{"compound": "AuAgBa₂P₂", "space_group": "P6̄m2", "system": "in the unit cell of Ba₂AgAuAs₂", "method": "r²SCAN", "nearest-neighbor distance averaged over all atoms [Å]": 2.933, "P-site bond length averaged over the 3 nearest neighbours [Å]": 2.655}
{"compound": "3C-SiC", "space_group": "F-43m", "system": "+2.25% shear strain between [110] and [001]", "method": "r²SCAN", "nearest-neighbor distance averaged over all atoms [Å]": 1.873, "minimum first-shell distance around C [Å]": 1.873, "largest C–ligand distance in the first coordination shell [Å]": 1.899}
{"compound": "C54 TiGe₂", "system": "biaxially strained by +2% in the (100) plane, cell otherwise fixed", "method": "r²SCAN", "nearest-neighbor distance averaged over all atoms [Å]": 2.658, "minimum first-shell distance around Ti [Å]": 2.658, "largest Ti–ligand distance in the first coordination shell [Å]": 2.925}
{"compound": "NbHfYO₆", "space_group": "P3̄1c", "system": "in the unit cell of LaHfNbO₆", "method": "r²SCAN", "nearest-neighbor distance averaged over all atoms [Å]": 2.070, "Y-site bond length averaged over the 6 nearest neighbours [Å]": 2.406}
{"compound": "ordered Hf₀.₅Ti₀.₅O₂", "space_group": "P2₁/m", "system": "in the unit cell of HfSnO₄", "method": "r²SCAN", "nearest-neighbor distance averaged over all atoms [Å]": 1.968, "Ti-site bond length averaged over the 7 nearest neighbours [Å]": 2.126}
{"compound": "LuNaO₂", "space_group": "I4₁/amd", "system": "in the unit cell of NaYO₂", "method": "r²SCAN", "nearest-neighbor distance averaged over all atoms [Å]": 2.268, "Lu-site bond length averaged over the 6 nearest neighbours [Å]": 2.296}
{"compound": "Ga2AlN3", "space_group": "P3m1", "system": "+3% uniaxial strain along [0001], other dimensions held", "method": "r²SCAN", "nearest-neighbor distance averaged over all atoms [Å]": 1.938, "minimum first-shell distance around Ga [Å]": 1.953, "largest Ga–ligand distance in the first coordination shell [Å]": 2.005}
{"compound": "alpha-PbO2", "space_group": "Pbcn", "system": "+1% uniaxial strain along [100], other dimensions held", "method": "r²SCAN", "nearest-neighbor distance averaged over all atoms [Å]": 2.144, "minimum first-shell distance around O [Å]": 2.144, "largest O–ligand distance in the first coordination shell [Å]": 2.243}
{"compound": "CdPb₃SSe₃", "space_group": "Imm2", "system": "biaxially strained by +1% in the (001) plane, cell otherwise fixed", "method": "r2SCAN+rVV10", "nearest-neighbor distance averaged over all atoms [Å]": 2.775, "minimum first-shell distance around Pb [Å]": 2.685, "largest Pb–ligand distance in the first coordination shell [Å]": 3.064}
{"compound": "PbZn4SSe4", "space_group": "R3m", "system": "on the lattice of CdZn4SSe4", "method": "r²SCAN", "nearest-neighbor distance averaged over all atoms [Å]": 2.423, "Pb-site bond length averaged over the 4 nearest neighbours [Å]": 2.849}
{"compound": "NaKCs₂OI₂", "space_group": "Immm", "system": "biaxially strained by +2.4% in the (001) plane, cell otherwise fixed", "method": "r²SCAN", "nearest-neighbor distance averaged over all atoms [Å]": 2.943, "minimum first-shell distance around O [Å]": 2.480, "largest O–ligand distance in the first coordination shell [Å]": 2.480}
{"compound": "AlSiTe", "space_group": "R3̄m", "system": "applied [11̄00]–[0001] shear of +3%", "method": "r2SCAN+rVV10", "nearest-neighbor distance averaged over all atoms [Å]": 2.496, "minimum first-shell distance around Te [Å]": 2.642, "largest Te–ligand distance in the first coordination shell [Å]": 2.648}
{"compound": "NbAlBa₂O₆", "space_group": "Pmmm", "system": "in the unit cell of Pb₂AlNbO₆", "method": "HSE06", "nearest-neighbor distance averaged over all atoms [Å]": 2.096, "Ba-site bond length averaged over the 11 nearest neighbours [Å]": 2.779}
{"compound": "InMg₃", "space_group": "P6₃/mmc", "system": "in the unit cell of Ti₃In", "method": "r²SCAN", "nearest-neighbor distance averaged over all atoms [Å]": 2.929, "Mg-site bond length averaged over the 12 nearest neighbours [Å]": 2.940}
{"compound": "In₂ScYN₄", "space_group": "Pmm2", "system": "uniaxial [001] strain of -3%, laterally clamped", "method": "r²SCAN", "nearest-neighbor distance averaged over all atoms [Å]": 2.280, "minimum first-shell distance around N [Å]": 2.260, "largest N–ligand distance in the first coordination shell [Å]": 2.377}
{"compound": "MgBi2Te4", "space_group": "R-3m", "system": "+1.2% shear strain between [0001] and [1-100]", "method": "r2SCAN+D3(BJ)", "nearest-neighbor distance averaged over all atoms [Å]": 3.001, "minimum first-shell distance around Bi [Å]": 3.031, "largest Bi–ligand distance in the first coordination shell [Å]": 3.277}
{"compound": "YSr₂", "space_group": "R3̄m", "system": "in the unit cell of Sr₂Ca", "method": "r²SCAN", "nearest-neighbor distance averaged over all atoms [Å]": 4.025, "Y-site bond length averaged over the 12 nearest neighbours [Å]": 4.103}
{"compound": "HgN₆", "space_group": "C2", "system": "in the unit cell of ZnN₆", "method": "HSE06", "nearest-neighbor distance averaged over all atoms [Å]": 1.301, "Hg-site bond length averaged over the 4 nearest neighbours [Å]": 2.218}
{"compound": "CoNiTa₄", "space_group": "I422", "system": "uniaxial [001] strain of +1.5%, laterally clamped", "method": "r²SCAN", "nearest-neighbor distance averaged over all atoms [Å]": 2.575, "minimum first-shell distance around Co [Å]": 2.488, "largest Co–ligand distance in the first coordination shell [Å]": 2.618}
{"compound": "wurtzite SiGe", "space_group": "P63mc", "system": "+1.2% shear strain between [11-20] and [0001]", "method": "HSE06", "nearest-neighbor distance averaged over all atoms [Å]": 2.396, "minimum first-shell distance around Si [Å]": 2.396, "largest Si–ligand distance in the first coordination shell [Å]": 2.416}
{"compound": "Zr2VIn", "space_group": "P4/mmm", "system": "on the lattice of Zr2TaIn", "method": "GGA-PBEsol", "nearest-neighbor distance averaged over all atoms [Å]": 2.949, "V-site bond length averaged over the 8 nearest neighbours [Å]": 2.903}
{"compound": "Mg₂Ge₂PBi₃", "space_group": "C2", "system": "applied [001]–[010] shear of +4.5%", "method": "r²SCAN", "nearest-neighbor distance averaged over all atoms [Å]": 2.548, "minimum first-shell distance around Ge [Å]": 2.358, "largest Ge–ligand distance in the first coordination shell [Å]": 2.371}
{"compound": "Ni₆Lu₂YCa₃", "space_group": "Cmmm", "system": "in the unit cell of Ca₃YLu₂Rh₆", "method": "r²SCAN", "nearest-neighbor distance averaged over all atoms [Å]": 2.838, "Ni-site bond length averaged over the 14 nearest neighbours [Å]": 3.128}
{"compound": "AgNaF₆", "space_group": "R3̄", "system": "uniaxial [11̄00] strain of +2%, laterally clamped", "method": "r²SCAN", "nearest-neighbor distance averaged over all atoms [Å]": 1.943, "minimum first-shell distance around F [Å]": 1.891, "largest F–ligand distance in the first coordination shell [Å]": 1.891}
{"compound": "Pd₃Zr", "space_group": "Pm3̄m", "system": "in the unit cell of TiPd₃", "method": "r²SCAN", "nearest-neighbor distance averaged over all atoms [Å]": 2.753, "Zr-site bond length averaged over the 12 nearest neighbours [Å]": 2.753}
{"compound": "Rb2Sc2F4Br3Cl", "space_group": "I4mm", "system": "-4.5% biaxial strain in the (001) plane, other dimensions held", "method": "r²SCAN", "nearest-neighbor distance averaged over all atoms [Å]": 2.390, "minimum first-shell distance around Sc [Å]": 1.942, "largest Sc–ligand distance in the first coordination shell [Å]": 1.942}
{"compound": "Al₆P₅As", "space_group": "C222", "system": "uniaxial [010] strain of +2.4%, laterally clamped", "method": "r²SCAN", "nearest-neighbor distance averaged over all atoms [Å]": 2.397, "minimum first-shell distance around Al [Å]": 2.390, "largest Al–ligand distance in the first coordination shell [Å]": 2.453}
{"compound": "Cu₃V", "space_group": "I4/mmm", "system": "in the unit cell of VNi₃", "method": "r²SCAN", "nearest-neighbor distance averaged over all atoms [Å]": 2.467, "Cu-site bond length averaged over the 12 nearest neighbours [Å]": 2.486}
{"compound": "FeAlGe", "space_group": "P4/nmm", "system": "+2.25% shear strain between [110] and [001]", "method": "r²SCAN", "nearest-neighbor distance averaged over all atoms [Å]": 2.434, "minimum first-shell distance around Fe [Å]": 2.419, "largest Fe–ligand distance in the first coordination shell [Å]": 2.796}
{"compound": "La₂Zn", "space_group": "C2/c", "system": "in the unit cell of MgLa₂", "method": "GGA-PBEsol", "nearest-neighbor distance averaged over all atoms [Å]": 3.098, "Zn-site bond length averaged over the 12 nearest neighbours [Å]": 3.489}
{"compound": "GaIn₆P₇", "space_group": "R3m", "system": "in the unit cell of In₆GaAs₇", "method": "r²SCAN", "nearest-neighbor distance averaged over all atoms [Å]": 2.598, "P-site bond length averaged over the 4 nearest neighbours [Å]": 2.621}
{"compound": "ordered YSBr₀.₅I₀.₅", "space_group": "Pmm2", "system": "in the unit cell of Sc₂S₂BrI", "method": "r2SCAN+D3(BJ)", "nearest-neighbor distance averaged over all atoms [Å]": 2.673, "Y-site bond length averaged over the 6 nearest neighbours [Å]": 2.711}